Computed values

monoclinic HfO₂(-111) hydroxylated with 2.3 terminal OH, 2.3 bridging OH and 2.3 H₂O per nm², etch step *Hf + *OH + HF(g) + NH3(g) → *Hf-F + H2O(g) + NH3(g) (HF turning OH into H2O, with NH3 as the proton's relay), 1.31 nm² cell by rev-vdW-DF2//r²SCAN+rVV10 (remark: not checked against measurements; a better way to the gas may need less; a higher saddle may lie on the way; the saddle covers only a later part of the step) => overall barrier including desorption (largest rise from any state to a later one) 1.73 eV
amorphous In-Ga-Zn oxide (In:Ga:Zn = 4:1:1), In atom (bonded to 5 O; 3.08 Å from the defect) at an O vacancy holding two H (charge 0; as two H on metals; the missing O was bonded to 3 In and 1 Ga; nearest metals In at 2.2 Å, In at 2.2 Å, In at 2.2 Å, Ga at 2.3 Å and In at 3.1 Å) by r2SCAN (remark: such values missed their lab check, which had only other elements; a learned potential made the glass) => quadrupole coupling constant C_Q of ¹¹⁵In -114 MHz, electric field gradient asymmetry parameter 0.14
gas-phase reaction cyclo[CH2CH2CH2CH2CH2CH2] → cyclo[CH2CH2CH2CH2CH2CH] + H by a collision-limit estimate on CCSD(T)//PBE0-D3(BJ) with Lindemann falloff (remark: not checked against measurements) => upper-limit log10 k (k in s⁻¹) at 300 °C with 100 Pa of N₂ as bath gas -19.6
gaseous SiH2(iPr), name: dihydrido(isopropyl)silicon by binary-encounter-Bethe (BEB) theory on Hartree-Fock orbitals with an ωB97M-V threshold (remark: not checked against measurements) => electron-impact ionisation rate coefficient for Maxwellian electrons at kT = 2 eV 5e-16 m³/s, electron-impact ionisation rate coefficient for Maxwellian electrons at kT = 3 eV 3.2e-15 m³/s, electron-impact ionisation rate coefficient for Maxwellian electrons at kT = 5 eV 1.8e-14 m³/s, electron-impact ionisation rate coefficient for Maxwellian electrons at kT = 10 eV 9e-14 m³/s
reaction Ru(chd)* → Ru(cyclo[CH2CHCHCHCHCH])* + H* on Ru(10-11), chd: 1,3-cyclohexadiene by harmonic transition-state theory on r²SCAN+rVV10//rev-vdW-DF2 (remark: the same calculation in rev-vdW-DF2 missed its lab check on barriers; the barrier may be too low, as DFT didn't follow the whole path) => 200 °C forward rate constant, log10(k/s⁻¹) 7.3, 300 °C forward rate constant, log10(k/s⁻¹) 8.4, 400 °C forward rate constant, log10(k/s⁻¹) 9.2, log10 of the backward rate constant in site⁻¹ s⁻¹ at 300 °C and unit coverages 0.6
a-Si₃N₄ (4.3 F nm⁻², 4.3 NH nm⁻²), etch step (*N)2SiF2 + HF(g) → (*N)SiF3 + *NH (HF breaking the Si-N back bond; once the site has reacted with 1 HF), at the Si that starts bonded to F at 1.58, F at 1.58, N at 1.72 and N at 1.74 Å, whose 1.72 Å bond breaks, 1.16 nm² cell by r²SCAN+rVV10 (remark: one patch of a glass that a learned potential made; one site of one small amorphous model; the surface is metastable, as it has a lower form) => TS Hirshfeld charge (reacting Si atom) 0.55 e, TS Hirshfeld charge (reacting F atom) -0.21 e, TS Hirshfeld charge (reacting H atom) 0.10 e
otherwise clean GaP(001) with the (2×4) mixed-dimer reconstruction, reaction H* + H* → H2(g) (recombinative desorption) at the two atoms of one dimer (Ga-H and P-H), 2.36 nm² cell by ωB97M-V//r²SCAN+rVV10 (remark: r2SCAN+rVV10 missed its lab check on barriers; a higher saddle may lie on the way; the surface rearranged as it relaxed) => energy barrier 1.66 eV, activation energy of the reverse reaction starting from the adsorbed products 1.12 eV
clean TiN(100), reaction Mo(PhEt)2 → C16H19Mo* + H* (by C-H scission, on the surface's metal atoms; Mo(PhEt)2 = bis(ethylbenzene)molybdenum), 1.16 nm² cell by r²SCAN+rVV10 (remark: crowded by its periodic images) => partial charge of the reacting Ti atom at the transition state from Bader analysis 1.91 e, partial charge of the reacting C atom at the transition state from Bader analysis -0.29 e, partial charge of the reacting H atom at the transition state from Bader analysis -0.14 e
rutile O₂Sn, substitutional Br impurity at the O site, with the pure elements as reservoirs by HSE06 (remark: not checked against measurements) => formation energy with the Fermi level at midgap 4.00 eV, thermodynamically stable charge state at EF = E_VBM + Eg/2 1 e, formation energy (charge +1, Fermi level at VBM) 2.57 eV
abstraction reaction Al(CH₃)₂Cl + CH₃ → Al(CH₃)₂ + CH₃Cl in the gas phase by CCSD(T)//ωB97X-D3(BJ) (remark: the same calculation in ωB97M-V missed its lab check on activation energies; the saddle lies below the separated products) => enthalpy of the doublet transition state relative to the separated reactants at 298 K 159.9 kJ/mol
c-Si, Sc interstitial, in its lowest form at each charge by DD-r²SCAN (remark: the spin is unsure) => (+1/+2) CTL above the VBM 0.47 eV, shift per unit pressure of the (+2/+1) defect level measured from the valence band edge, ET − EV -14 meV/GPa, shift per unit pressure of the (+2/+1) trap depth measured from the conduction band edge, EC − ET -3 meV/GPa; vs measured: Si (Fd-3m): defect level below the conduction band = 0.5 eV (for Sc, double donor, interstitial)
α-Al₂O₃ (space group R-3c, rhombohedral), H interstitial adjacent to a substitutional Cl impurity at the O site, charge 0, atom: O with 3 Al at 1.83 to 1.92 Å, 2.7 Å from the defect by PBEsol ΔSCF on r²SCAN geometries (remark: such values missed their lab check) => O 1s XPS chemical shift relative to the defect-free host -0.50 eV
reaction Zn(C2H5)(acac)* → Zn(acac)* + C2H5* on Cu(111), acac: acetylacetonate by optB88-vdW//rev-vdW-DF2 (remark: the same calculation in rev-vdW-DF2 missed its lab check) => transition-state energy relative to the adsorbed reactant 0.32 eV, apparent activation energy relative to the gas-phase reactant -1.04 eV
bare AlN(10-10) following fluorine adsorption, 2.2 × 10¹⁴ cm⁻² F added, reaction 1/2 F2(g) → F(surface), 0.93 nm² cell by rev-vdW-DF2//r²SCAN+rVV10 (remark: not checked against measurements) => average reaction energy from zero to this coverage -3.70 eV
gas-phase reaction Rh(EtCp)(cod) → RhH(cod) + cyclo[C(CHCH3)CHCHCHCH], cod: 1,5-cyclooctadiene by ωB97M-V//PBE0-D3(BJ) (remark: this method missed its lab check on main-group barriers) => enthalpy barrier at 298 K for one step 354.7 kJ/mol
gas-phase dissociation GeMe3Br⁻ (in loosely held pieces) → GeMe2Br + CH3⁻ by ωB97M-V//ωB97X-D3(BJ) (remark: not checked against measurements; the ion is at best metastable; a dipole-bound anion wouldn't show in this basis) => dissociation energy at 0 K 3.17 eV